First-principles data

According to r2SCAN ΔSCF on r2SCAN+rVV10 geometries, a surface Zn atom (bonded to 3 O, and to O of the adsorbate; 1.2 Å below the adsorbate-free surface's top heavy atom) beside reacted iPrOH (split into C3H7O (on Zn) and H (on O)) on hydroxylated wurtzite ZnO(0001), with 5.6 bridging OH per nm² (coverage 0.92 per nm²) (remark: the slab has an unscreened polarization field; other products may be lower) has a final-state (screening) part of the Zn 2p3/2 shift (relative to the substrate's own line) of 0.18 eV.